Bi4PO4Br (C2/m), on the lattice of Bi4PO4I | HSE06 hybrid DFT | computed E_g (direct): 0.908 eV
ZrC (P63/mmc), started as P63/mmc | revPBE (remark: doubtful: it includes the strain energy of another functional's geometry) | energy relative to the rock-salt phase: 170.1 meV atom⁻¹
cubic Laves phase LuAl2 (Fd-3m) | DFT (PBE) | density of electronic states g(E) within roughly 0.2 eV on either side of the Fermi level: 0.590 states/eV per atom | modulus of rigidity (Hill average): 60.95 GPa | polycrystalline Young's modulus (Hill): 147.4 GPa | C11: 179.7 GPa | C12: 36.88 GPa | C44: 54.82 GPa
MoS2 (molybdenum sulfide), 2D form, both in-plane lattice constants changed by -1.6% | DFT (PBE) | ionization energy: 5.8 eV
TiSiO4 (F222) | r2SCAN meta-GGA (remark: doubtful) | reciprocal of the direction-averaged inverse hole effective mass: 2.286 m₀
Ga6AlSb7 (Imm2), +1% biaxial strain in the (001) plane | DFT (PBEsol) (remark: doubtful: the gap is so narrow that the bands may be crossed or inverted) | computed band gap E_g: 0.0 eV
intermetallic Ag3Zn3Pb2 (Pmm2) | r2SCAN meta-GGA | E_f: 0.1 eV per atom
beta-MgCl2 (P-3m1), under biaxial strain of +1.5% in the (0001) plane, other dimensions fixed | r2SCAN+D3(BJ) (remark: without LO-TO splitting) | highest optical phonon frequency at Γ: 339 cm-1
MgGeN2 (P3m1), -1.6% [0001] uniaxial strain | PET-OMat-S (machine-learned potential) | mean atomic volume: 12 Å³/atom
HfTa3O8 (P4/mmm) | DFT (PBE) | mean atomic volume: 11 Å³/atom
Mn2PrGe2C (P4/mmm) | DFT (PBE) | density of electronic states g(E) within roughly 0.2 eV on either side of the Fermi level: 1.599 states/eV per atom | spin polarization ratio near the Fermi energy: 59.00 % | highest spin moment of any atom: 1.888 μ_B
intermetallic CoPtCu (P3m1), constrained to the CoNiCu lattice | DFT (PBEsol) | computed band gap E_g: 0.0 eV
InLiO (P4/mmm) | WC | mean atomic volume: 13 Å³/atom
Hf3Sn3N8 (hafnium tin nitride) (P-6), P = 10 GPa | DFT (PBE) | ρ_calc: 7.725 g cm⁻³ | mean nearest-neighbor separation: 2.009 Å | average distance from the Hf site to its 4 nearest neighbors: 2.041 Å
Zn (R-3m) | DFT (PBEsol) (remark: doubtful) | average Fermi velocity: 13.39 10⁵ m/s
BaNiS2 (barium nickel sulfide) (P4/nmm) | DFT (PBEsol) | density of electronic states g(E) within roughly 0.2 eV on either side of the Fermi level: 0.490 states/eV per atom